Relaxed structures from a DFT study of the etch step *Si + *NH2 + HBr(g) → *Si-Br + NH3(g) (HBr turning NH2 into NH3; once the site has reacted with 2 HBr) on bare β-Si3N4(0001)

They can include metastable forms, forms that only their symmetry keeps from distorting, and reference structures, such as a clean host or a free molecule. Many lattices were held, and may come from another functional. Learned potentials proposed many of the starting structures, and made any amorphous part.

A slab (3 Br, 21 H, 60 N and 45 Si atoms), relaxed in r2SCAN+rVV10 with the first 60 atoms held:
129
Lattice="13.1581 0 0 -6.5791 11.3953 0 0 0 25" pbc="T T F"
H 10.907 0.976 6
H 6.859 1.361 6
H 1.971 1.461 6
H 4.328 4.775 6
H 0.28 5.159 6
H 8.55 5.26 6
H -2.251 8.573 6
H 6.859 8.958 6
H 1.971 9.058 6
H 4.546 1.866 6.36
H -0.657 2.727 6.36
H 9.269 3.005 6.359
H -2.033 5.664 6.36
H 5.922 6.525 6.36
H 2.689 6.803 6.359
H 4.546 9.463 6.36
H -0.657 10.323 6.36
H -3.89 10.602 6.359
N 8.772 0 7.197
Si 10.487 0.212 7.197
Si 7.731 1.379 7.197
Si 1.52 2.207 7.197
N -0.203 2.392 7.197
N 4.609 2.426 7.197
N 8.752 2.779 7.197
N 2.193 3.798 7.197
Si 3.908 4.011 7.197
Si 1.152 5.177 7.197
Si 8.099 6.006 7.197
N -1.97 6.225 7.197
N 6.376 6.191 7.197
N 2.173 6.577 7.197
N -4.386 7.597 7.197
Si -2.672 7.809 7.197
Si 7.731 8.975 7.197
Si 1.52 9.804 7.197
N -0.203 9.989 7.197
N 4.609 10.023 7.197
N -4.406 10.375 7.197
N 4.386 0 8.649
N 10.985 1.02 8.649
N 1.97 1.372 8.649
N 6.783 1.406 8.649
Si 5.059 1.591 8.649
Si -1.152 2.42 8.649
Si 9.251 3.586 8.649
N -2.193 3.799 8.649
N 4.406 4.818 8.649
N 0.203 5.205 8.649
N 8.549 5.171 8.649
Si -1.52 5.389 8.649
Si 5.427 6.218 8.649
Si 2.672 7.384 8.649
N 4.386 7.597 8.649
N -2.173 8.617 8.649
N 1.97 8.969 8.649
N 6.782 9.003 8.649
Si 5.059 9.188 8.649
Si -1.152 10.017 8.649
Si -3.908 11.183 8.649
Si 10.509 0.194 10.049
Si 7.722 1.404 10.131
Si 1.516 2.224 10.061
N -0.18 2.423 10.06
N 4.632 2.425 10.092
N 8.743 2.797 10.089
N 2.209 3.809 10.133
Si 3.929 4.002 10.075
Si 1.162 5.196 10.07
Si 8.058 5.961 10.102
N -1.95 6.225 10.095
N 6.335 6.167 10.126
N 2.163 6.606 10.093
Si -2.683 7.778 10.117
Si 7.711 9 10.096
N -0.225 9.966 10.134
N 4.618 10.015 10.071
N -4.423 10.403 10.112
N 8.774 -0.001 10.197
N 8.734 7.579 10.173
Si 1.52 9.782 10.163
N 11.051 1.094 11.374
N 1.983 1.429 11.533
N -2.147 3.822 11.528
N 4.317 4.864 11.534
N 0.207 5.142 11.513
Si -1.305 10.004 11.488
N 4.351 0.019 11.592
N 6.764 1.441 11.616
Si 5.027 1.624 11.617
Si -1.098 2.466 11.555
Si 9.353 3.51 11.577
N 8.55 5.096 11.593
Si -1.525 5.415 11.62
Si 2.661 7.346 11.61
N -2.256 8.598 11.605
N 1.976 8.962 11.648
N 6.738 9.022 11.582
Si 4.998 9.277 11.603
Si -3.961 11.209 11.637
Si 5.396 6.24 11.654
N 4.373 7.657 11.65
Si 10.07 0.654 12.665
Si 1.317 2.336 12.804
N 9.165 2.301 12.815
Si 3.782 3.839 12.781
Si 1.291 5.225 12.8
Si 7.899 6.139 12.781
Si -5.215 9.042 12.794
N 4.205 10.301 12.8
N -0.267 2.404 13.016
N 4.449 2.404 12.973
N -1.933 6.193 13.012
N 6.318 6.164 13.047
N 2.254 6.481 12.983
N -4.43 10.42 13.035
Si 7.715 1.448 13.071
Si -2.65 7.645 13.079
Si 2.598 9.764 13.082
N -0.403 9.927 13.057
N 8.724 7.571 13.191
H -0.003 9.001 13.241
H 0.37 10.598 13.151
N 2.004 11.357 13.231
N 2.124 3.788 13.283
H -1.067 10.099 13.827
Br 6.698 1.805 14.978
Br 2.172 8.788 15.012
Br -2.247 8.6 15.097

A slab (3 Br, 21 H, 60 N and 45 Si atoms), relaxed in r2SCAN+rVV10 with the first 60 atoms held:
129
Lattice="13.1581 0 0 -6.5791 11.3953 0 0 0 25" pbc="T T F"
H 10.907 0.976 6
H 6.859 1.361 6
H 1.971 1.461 6
H 4.328 4.775 6
H 0.28 5.159 6
H 8.55 5.26 6
H -2.251 8.573 6
H 6.859 8.958 6
H 1.971 9.058 6
H 4.546 1.866 6.36
H -0.657 2.727 6.36
H 9.269 3.005 6.359
H -2.033 5.664 6.36
H 5.922 6.525 6.36
H 2.689 6.803 6.359
H 4.546 9.463 6.36
H -0.657 10.323 6.36
H -3.89 10.602 6.359
N 8.772 0 7.197
Si 10.487 0.212 7.197
Si 7.731 1.379 7.197
Si 1.52 2.207 7.197
N -0.203 2.392 7.197
N 4.609 2.426 7.197
N 8.752 2.779 7.197
N 2.193 3.798 7.197
Si 3.908 4.011 7.197
Si 1.152 5.177 7.197
Si 8.099 6.006 7.197
N -1.97 6.225 7.197
N 6.376 6.191 7.197
N 2.173 6.577 7.197
N -4.386 7.597 7.197
Si -2.672 7.809 7.197
Si 7.731 8.975 7.197
Si 1.52 9.804 7.197
N -0.203 9.989 7.197
N 4.609 10.023 7.197
N -4.406 10.375 7.197
N 4.386 0 8.649
N 10.985 1.02 8.649
N 1.97 1.372 8.649
N 6.783 1.406 8.649
Si 5.059 1.591 8.649
Si -1.152 2.42 8.649
Si 9.251 3.586 8.649
N -2.193 3.799 8.649
N 4.406 4.818 8.649
N 0.203 5.205 8.649
N 8.549 5.171 8.649
Si -1.52 5.389 8.649
Si 5.427 6.218 8.649
Si 2.672 7.384 8.649
N 4.386 7.597 8.649
N -2.173 8.617 8.649
N 1.97 8.969 8.649
N 6.782 9.003 8.649
Si 5.059 9.188 8.649
Si -1.152 10.017 8.649
Si -3.908 11.183 8.649
Si 10.498 0.185 10.063
Si 7.746 1.397 10.09
Si 1.491 2.212 10.068
N -0.223 2.365 10.102
N 4.645 2.418 10.109
N 8.731 2.813 10.108
N 2.194 3.799 10.118
Si 3.916 3.99 10.065
Si 1.159 5.201 10.072
Si 8.079 6.02 10.066
N -1.924 6.222 10.104
N 6.35 6.161 10.106
N 2.156 6.614 10.104
N -4.38 7.616 10.123
Si -2.645 7.783 10.121
Si 7.742 9.005 10.076
Si 1.511 9.79 10.112
N -0.221 9.972 10.112
N 4.635 10.007 10.105
N -4.412 10.421 10.117
N 2.194 11.383 10.132
N 10.926 1.053 11.504
N 2.023 1.444 11.542
N 4.321 4.822 11.532
N 0.215 5.107 11.526
N 8.61 5.244 11.516
N 6.796 8.943 11.544
Si -1.232 10.015 11.511
N 4.382 0.014 11.638
N 6.804 1.316 11.572
Si 5.081 1.607 11.618
Si -1.173 2.431 11.61
Si 9.255 3.624 11.62
N -2.194 3.801 11.55
Si -1.529 5.388 11.633
Si 5.416 6.196 11.632
Si 2.679 7.368 11.626
N 4.387 7.588 11.586
N -2.201 8.611 11.614
N 1.958 8.981 11.601
Si 5.064 9.173 11.623
Si -3.939 11.208 11.644
Si 10.452 0.053 12.763
Si 1.307 2.331 12.795
Si 3.833 3.792 12.78
Si 1.33 5.222 12.786
Si 7.918 6.156 12.764
Si -5.2 9.038 12.784
Si 7.905 1.546 12.87
N -0.273 2.365 13.034
N 4.627 2.415 13.032
N 8.75 2.896 13.029
N 6.335 6.128 13.029
N -1.915 6.193 13.017
N 2.24 6.514 13.001
N -0.151 10.003 13.003
N 4.53 10.002 12.992
N -4.449 10.434 13.032
Si -2.624 7.648 13.067
Si 1.678 9.832 13.059
N 8.792 0.089 13.206
N 8.749 7.582 13.212
N 2.166 3.765 13.264
H -0.494 9.216 13.588
H -0.459 10.798 13.574
Br 6.39 1.494 14.941
Br -2.132 8.691 15.023
Br 1.938 8.903 15.026
H 7.465 0.912 15.717

A slab (3 Br, 18 H, 59 N and 45 Si atoms), relaxed in r2SCAN+rVV10 with the first 60 atoms held:
125
Lattice="13.1581 0 0 -6.5791 11.3953 0 0 0 25" pbc="T T F"
H 10.907 0.976 6
H 6.859 1.361 6
H 1.971 1.461 6
H 4.328 4.775 6
H 0.28 5.159 6
H 8.55 5.26 6
H -2.251 8.573 6
H 6.859 8.958 6
H 1.971 9.058 6
H 4.546 1.866 6.36
H -0.657 2.727 6.36
H 9.269 3.005 6.359
H -2.033 5.664 6.36
H 5.922 6.525 6.36
H 2.689 6.803 6.359
H 4.546 9.463 6.36
H -0.657 10.323 6.36
H -3.89 10.602 6.359
N 8.772 0 7.197
Si 10.487 0.212 7.197
Si 7.731 1.379 7.197
Si 1.52 2.207 7.197
N -0.203 2.392 7.197
N 4.609 2.426 7.197
N 8.752 2.779 7.197
N 2.193 3.798 7.197
Si 3.908 4.011 7.197
Si 1.152 5.177 7.197
Si 8.099 6.006 7.197
N -1.97 6.225 7.197
N 6.376 6.191 7.197
N 2.173 6.577 7.197
N -4.386 7.597 7.197
Si -2.672 7.809 7.197
Si 7.731 8.975 7.197
Si 1.52 9.804 7.197
N -0.203 9.989 7.197
N 4.609 10.023 7.197
N -4.406 10.375 7.197
N 4.386 0 8.649
N 10.985 1.02 8.649
N 1.97 1.372 8.649
N 6.783 1.406 8.649
Si 5.059 1.591 8.649
Si -1.152 2.42 8.649
Si 9.251 3.586 8.649
N -2.193 3.799 8.649
N 4.406 4.818 8.649
N 0.203 5.205 8.649
N 8.549 5.171 8.649
Si -1.52 5.389 8.649
Si 5.427 6.218 8.649
Si 2.672 7.384 8.649
N 4.386 7.597 8.649
N -2.173 8.617 8.649
N 1.97 8.969 8.649
N 6.782 9.003 8.649
Si 5.059 9.188 8.649
Si -1.152 10.017 8.649
Si -3.908 11.183 8.649
Si 10.478 0.192 10.063
Si 7.727 1.399 10.113
Si 1.481 2.195 10.079
N -0.246 2.349 10.122
N 4.621 2.407 10.1
N 8.739 2.81 10.095
N 2.176 3.793 10.132
Si 3.91 3.982 10.068
Si 1.166 5.21 10.071
Si 8.08 6.023 10.066
N -1.943 6.208 10.103
N 6.356 6.169 10.106
N 2.161 6.613 10.102
N -4.36 7.612 10.146
Si -2.62 7.803 10.13
Si 7.752 9.004 10.075
Si 1.5 9.793 10.088
N -0.216 9.986 10.086
N 4.638 10.021 10.102
N -4.389 10.407 10.116
N 2.178 11.391 10.103
N 10.843 1.039 11.547
N 2.018 1.407 11.54
N 4.318 4.839 11.52
N 0.199 5.142 11.532
N 8.605 5.223 11.535
N 6.8 8.926 11.532
N 6.786 1.432 11.591
Si 5.049 1.604 11.631
Si -1.183 2.36 11.647
Si 9.243 3.598 11.574
N 10.951 3.781 11.637
Si -1.527 5.366 11.589
Si 5.392 6.216 11.621
Si 2.659 7.411 11.63
N 4.375 7.609 11.571
N -2.114 8.602 11.633
N 1.899 8.983 11.572
Si 5.065 9.188 11.627
Si -1.045 10.034 11.636
Si -3.883 11.184 11.646
N -2.145 11.373 11.662
Si 3.724 11.314 12.73
Si 1.332 2.319 12.799
Si 3.802 3.827 12.78
Si 1.327 5.233 12.798
Si 7.899 6.165 12.766
Si 7.938 9.033 12.785
Si 1.144 9.851 12.893
N -0.252 2.344 13.035
N 4.485 2.404 12.985
N 8.658 2.853 12.98
N 6.319 6.151 13.015
N -1.903 6.258 12.978
N 2.258 6.51 12.986
N 4.629 10.021 13.004
N -4.422 10.399 13.018
Si 7.725 1.437 13.063
Si -2.636 7.774 13.093
N 2.075 11.376 13.085
N 8.754 7.575 13.211
N 2.134 3.78 13.267
Br 1.374 8.885 14.845
Br 6.597 1.331 14.946
Br -2.091 8.898 14.887

A slab (3 Br, 18 H, 59 N and 45 Si atoms), relaxed in r2SCAN+rVV10 with the first 60 atoms held:
125
Lattice="13.1581 0 0 -6.5791 11.3953 0 0 0 25" pbc="T T F"
H 10.907 0.976 6
H 6.859 1.361 6
H 1.971 1.461 6
H 4.328 4.775 6
H 0.28 5.159 6
H 8.55 5.26 6
H -2.251 8.573 6
H 6.859 8.958 6
H 1.971 9.058 6
H 4.546 1.866 6.36
H -0.657 2.727 6.36
H 9.268 3.005 6.359
H -2.033 5.664 6.36
H 5.922 6.525 6.36
H 2.69 6.803 6.359
H 4.546 9.463 6.36
H -0.657 10.323 6.36
H -3.89 10.602 6.359
N 8.772 0 7.197
Si 10.487 0.212 7.197
Si 7.731 1.378 7.197
Si 1.52 2.207 7.197
N -0.203 2.392 7.197
N 4.609 2.426 7.197
N 8.752 2.779 7.197
N 2.193 3.798 7.197
Si 3.908 4.011 7.197
Si 1.152 5.177 7.197
Si 8.099 6.006 7.197
N -1.97 6.225 7.197
N 6.376 6.19 7.197
N 2.173 6.577 7.197
N -4.386 7.597 7.197
Si -2.672 7.809 7.197
Si 7.731 8.975 7.197
Si 1.52 9.804 7.197
N -0.203 9.989 7.197
N 4.609 10.023 7.197
N -4.406 10.375 7.197
N 4.386 0 8.649
N 10.985 1.02 8.649
N 1.97 1.372 8.649
N 6.782 1.406 8.649
Si 5.059 1.591 8.649
Si -1.152 2.42 8.649
Si 9.251 3.586 8.649
N -2.193 3.798 8.649
N 4.406 4.818 8.649
N 0.203 5.205 8.649
N 8.549 5.171 8.649
Si -1.52 5.39 8.649
Si 5.427 6.218 8.649
Si 2.672 7.384 8.649
N 4.386 7.597 8.649
N -2.173 8.617 8.649
N 1.97 8.969 8.649
N 6.782 9.003 8.649
Si 5.059 9.188 8.649
Si -1.152 10.017 8.649
Si -3.908 11.183 8.649
Si 10.495 0.179 10.049
Si 7.747 1.394 10.079
Si 1.506 2.222 10.062
N -0.202 2.409 10.083
N 4.661 2.418 10.11
N 8.738 2.806 10.103
N 2.206 3.801 10.113
Si 3.929 3.983 10.071
Si 1.156 5.186 10.071
Si 8.073 6.017 10.069
N -1.931 6.227 10.101
N 6.343 6.155 10.112
N 2.142 6.608 10.095
N -4.396 7.618 10.128
Si -2.653 7.791 10.138
Si 7.733 9.01 10.079
N -0.223 9.95 10.142
N 4.631 10.003 10.093
N -4.43 10.422 10.11
Si 1.514 9.776 10.161
N 2.201 11.382 10.157
N 11.018 1.076 11.432
N 1.99 1.441 11.538
N 10.951 3.813 11.547
N 4.314 4.804 11.546
N 0.202 5.074 11.523
N 8.588 5.23 11.521
Si -1.274 10.019 11.541
N 4.349 0.027 11.564
N 6.818 1.309 11.557
Si 5.085 1.597 11.635
Si -1.143 2.488 11.571
Si 9.241 3.623 11.616
Si -1.539 5.404 11.631
Si 5.415 6.16 11.645
Si 2.668 7.329 11.61
N 4.385 7.557 11.597
N -2.233 8.609 11.641
N 2.059 8.985 11.634
N 6.768 8.98 11.559
Si 5.044 9.129 11.556
Si -3.952 11.215 11.633
Si 10.59 0.271 12.797
Si 7.985 1.451 12.792
Si 1.281 2.301 12.807
Si 3.82 3.755 12.791
Si 1.311 5.197 12.792
Si 7.906 6.156 12.767
Si -5.192 9.039 12.785
N 4.326 10.029 12.868
N -0.314 2.294 13.039
N 4.616 2.387 13.038
N 8.773 2.829 13.013
N 6.326 6.117 13.042
N -1.92 6.187 13.018
N 2.243 6.474 12.982
N -4.471 10.451 13.025
Si -2.617 7.648 13.137
Si 2.524 9.758 13.127
N 8.733 7.578 13.178
N 8.964 0.131 13.295
N 2.136 3.733 13.266
Br -0.208 10.172 13.523
Br 2.432 8.797 15.093
Br -2.371 8.47 15.201

A slab (3 Br, 18 H, 59 N and 45 Si atoms), relaxed in r2SCAN+rVV10 with the first 60 atoms held:
125
Lattice="13.1581 0 0 -6.5791 11.3953 0 0 0 25" pbc="T T F"
H 10.907 0.976 6
H 6.859 1.361 6
H 1.971 1.461 6
H 4.328 4.775 6
H 0.28 5.159 6
H 8.55 5.26 6
H -2.251 8.573 6
H 6.859 8.958 6
H 1.971 9.058 6
H 4.546 1.866 6.36
H -0.657 2.727 6.36
H 9.269 3.005 6.359
H -2.033 5.664 6.36
H 5.922 6.525 6.36
H 2.689 6.803 6.359
H 4.546 9.463 6.36
H -0.657 10.323 6.36
H -3.89 10.602 6.359
N 8.772 0 7.197
Si 10.487 0.212 7.197
Si 7.731 1.379 7.197
Si 1.52 2.207 7.197
N -0.203 2.392 7.197
N 4.609 2.426 7.197
N 8.752 2.779 7.197
N 2.193 3.798 7.197
Si 3.908 4.011 7.197
Si 1.152 5.177 7.197
Si 8.099 6.006 7.197
N -1.97 6.225 7.197
N 6.376 6.191 7.197
N 2.173 6.577 7.197
N -4.386 7.597 7.197
Si -2.672 7.809 7.197
Si 7.731 8.975 7.197
Si 1.52 9.804 7.197
N -0.203 9.989 7.197
N 4.609 10.023 7.197
N -4.406 10.375 7.197
N 4.386 0 8.649
N 10.985 1.02 8.649
N 1.97 1.372 8.649
N 6.783 1.406 8.649
Si 5.059 1.591 8.649
Si -1.152 2.42 8.649
Si 9.251 3.586 8.649
N -2.193 3.799 8.649
N 4.406 4.818 8.649
N 0.203 5.205 8.649
N 8.549 5.171 8.649
Si -1.52 5.389 8.649
Si 5.427 6.218 8.649
Si 2.672 7.384 8.649
N 4.386 7.597 8.649
N -2.173 8.617 8.649
N 1.97 8.969 8.649
N 6.782 9.003 8.649
Si 5.059 9.188 8.649
Si -1.152 10.017 8.649
Si -3.908 11.183 8.649
Si -2.718 7.749 10.043
Si 10.514 0.195 10.055
Si 7.72 1.405 10.137
Si 1.515 2.232 10.06
N -0.185 2.428 10.067
N 4.625 2.425 10.089
N 8.739 2.804 10.092
N 2.216 3.817 10.145
Si 3.941 4.011 10.086
Si 1.164 5.2 10.072
Si 8.047 5.946 10.107
N -1.963 6.212 10.091
N 6.333 6.159 10.123
N 2.173 6.601 10.091
Si 7.7 9.007 10.104
N 4.625 10.016 10.072
N -4.429 10.407 10.114
N 8.709 7.569 10.17
Si 1.524 9.777 10.179
N -0.221 9.974 10.159
N 2.198 11.394 10.202
N 11.039 1.091 11.389
N 1.983 1.434 11.527
N 0.206 5.153 11.517
N -2.301 8.618 11.451
Si -1.341 10 11.48
N 4.353 0.023 11.577
N 6.75 1.443 11.606
Si 5.029 1.631 11.613
Si -1.104 2.455 11.571
Si 9.347 3.494 11.595
N -2.149 3.823 11.568
N 4.364 4.864 11.556
N 8.582 5.113 11.602
Si -1.524 5.417 11.627
Si 2.67 7.344 11.611
N 4.383 7.659 11.646
N 1.953 8.936 11.649
N 6.747 9.048 11.604
Si 4.983 9.286 11.619
Si -3.967 11.223 11.636
Si 5.427 6.264 11.661
Si 10.017 0.618 12.656
Si 1.323 2.331 12.809
N 9.126 2.267 12.806
Si 3.783 3.84 12.788
Si 1.303 5.222 12.799
Si 8.012 6.208 12.79
Si -5.196 9.077 12.814
N 4.14 10.29 12.787
Si -2.55 7.735 12.913
N -0.259 2.401 13.024
N 4.431 2.394 12.969
N -1.927 6.249 13.006
N 6.424 6.301 13.013
N 2.295 6.454 12.977
Si 7.67 1.399 13.083
Si 2.513 9.745 13.105
N -4.413 10.456 13.054
N 1.944 11.329 13.238
N 2.124 3.782 13.286
N -4.305 7.657 13.257
Br -1.09 9.419 13.901
Br 6.685 1.858 14.984
Br 2.301 8.745 15.05
